Crystal	Case	Functional	Remark	Result
TiN(100) (bare) vs. a-Si3N4 (NH2: 4.3 nm⁻², NH: 4.3 nm⁻²)	initial uptake of tris(acetylacetonato)iridium with no inhibitor, precursor at 10 Pa	transition-state theory on rev-vdW-DF2//r²SCAN+rVV10 (no better than guessing on published processes)	this method missed its lab check on sticking probabilities; first steps on ideal surfaces, not a film's selectivity; one patch of a glass that a learned potential made; the slab has a lower form; this approach missed its lab check on selectivity; uptake on TiN(100) may be too high	log10 of the uptake rate on TiN(100) over that on Si3N4 (150 °C) 18.0; log10 of the uptake rate on TiN(100) over that on Si3N4 (250 °C) 15.9; log10 of the uptake rate on TiN(100) over that on Si3N4 (350 °C) 14.5
clean tungsten (110) surface	reaction HfCp(NMe2)3 → C11H22HfN3* + H* (by C-H scission; HfCp(NMe2)3 = (cyclopentadienyl)tris(dimethylamido)hafnium) at a full inhibitor layer of butanethiol (bound by BuSH → C4H9S* + ½ H2; 6.1 per nm²), less one molecule per cell,, 1.48 nm² cell, gas at 10 Pa	transition-state theory on r²SCAN+rVV10	not checked against measurements; from a constrained structure, not a true saddle; the reference layer relaxed to a lower form; with estimated vibrations	Arrhenius activation energy of the reaction from the adsorbed state (250 °C) 4.84 eV; log10 of the prefactor of the reaction from the adsorbed state in s⁻¹ (250 °C) 8.2; log10 of the rate constant of the reaction from the adsorbed state in s⁻¹ (250 °C) -38.5; log10 of the reaction probability per collision (250 °C) -52.5
amorphous Al2O3 with 7.2 OH per nm²	MoCl5 adsorbed on a full inhibitor layer of CF3COOH (bound by CF3COOH + OH* → C2O2F3* + H2O; 3.6 per nm²), less one molecule per cell,, 1.11 nm² cell	r²SCAN+rVV10	one patch of a glass that a learned potential made; the slab has a lower form	shortest distance from the molecule's Cl to the surface's H 2.36 Å; shortest distance from the molecule's Mo to the surface's O 2.14 Å; shortest distance from the molecule's Cl to the surface's Al 2.33 Å; height of the precursor's Mo above the undisturbed layer's top heavy atom -1.4 Å; net Bader charge of the adsorbed molecule -0.10 e
bare NiSi(010) slab cut from the Pnma cell with b as its shortest edge	reaction Hf(NMe2)4 → Hf(NMe2)3* + NMe2* (Hf(NMe2)4 = tetrakis(dimethylamido)hafnium) at a full inhibitor layer of aniline (bound by aniline → C6H6N* + H*; 2.7 per nm²), less one molecule per cell,, 1.13 nm² cell	r²SCAN+rVV10	an unconfirmed saddle; the slab has a lower form	Bader charge of the reacting Hf atom at the transition state 2.38 e; Bader charge of the reacting N atom at the transition state -1.23 e